DFT results

Crystal & Case & Method & Remark & Result \\
\hline
aqueous cleavage of the Si-C bond of SiF3-CH2SiH3 (a cluster model of SiC or SiCO) by F⁻ with NH4⁺ & associative reaction path, 1 M etchant as a preformed complex, 3 added explicit waters & ωB97M-V/SMD//B3LYP-D4 & this method missed its lab check & Gibbs energy of the reactant complex relative to the separated reactants (25 °C) 48.8 kJ/mol; Gibbs energy of the first transition state relative to the separated reactants (Si-F forms and Si-O forms, 25 °C) 75.5 kJ/mol; Gibbs energy of the intermediate relative to the separated reactants (adduct, 25 °C) 8.5 kJ/mol; Gibbs energy of the second transition state relative to the separated reactants (Si-C breaks and H transfer, 25 °C) 112.2 kJ/mol; Gibbs energy of the product complex relative to the separated reactants (25 °C) -102.1 kJ/mol \\
aqueous oxidation of the Si-H bond of Si-H on the dimer of a nine-atom cage cut from Si(100) and capped with H (a cluster model of silicon) by H2O2 with F⁻ & stepwise oxidation by 1 molar preassociated etchant with 3 added explicit waters & LC-ωPBE-D3(BJ)/SMD//B3LYP-D4 & this method missed its lab check & Gibbs energy of the reactant complex relative to the separated reactants (25 °C) 19.7 kJ/mol; Gibbs energy of the first transition state relative to the separated reactants (Si-O forms and 2 H transfers, 25 °C) 87.2 kJ/mol; Gibbs energy of the intermediate relative to the separated reactants (adduct, 25 °C) 85.6 kJ/mol; Gibbs energy of the second transition state relative to the separated reactants (H-O forms, Si-H breaks, O-O breaks and H transfer, 25 °C) 154.8 kJ/mol; Gibbs energy of the product complex relative to the separated reactants (25 °C) -383.6 kJ/mol \\